MoMnSi [Amm2] / r2SCAN / magnetization M 0.0 Bohr magnetons per atom
Li2V5O7 [P-1, No. 2] / r2SCAN / magnetization M 0.0 Bohr magnetons per atom
ZrOTe [Cmcm, No. 63] / r²SCAN+rVV10 / magnetization M 0.0 Bohr magnetons per atom
La(CO3)F [P-62m, No. 189] / PBE0 / magnetization M 0.0 Bohr magnetons per atom
Mg2Ru3TaO12 [I41md, No. 109] / r2SCAN / magnetization M 0.2 Bohr magnetons per atom
SiBN2H [P21, No. 4] / r2SCAN / magnetization M 0.0 Bohr magnetons per atom
K2Cu2ClF5 [P4/mbm, No. 127] / r²SCAN+rVV10 / magnetization M 0.0 Bohr magnetons per atom
Cs2IrH5 [Fmm2] / r2SCAN / magnetization M 0.0 Bohr magnetons per atom
YPt2Si [Cmcm, No. 63] / PBE / magnetization M 0.0 Bohr magnetons per atom
ZrTiGa [I4/mmm, No. 139] / r2SCAN / magnetization M 0.4 Bohr magnetons per atom
LiY4RhSi4 [P21/m, No. 11] / r2SCAN / magnetization M 0.1 Bohr magnetons per atom
Ba2CoOsO6 [C2/m] / r2SCAN (remark: the magnetic order is undecided) / magnetization M 0.0 Bohr magnetons per atom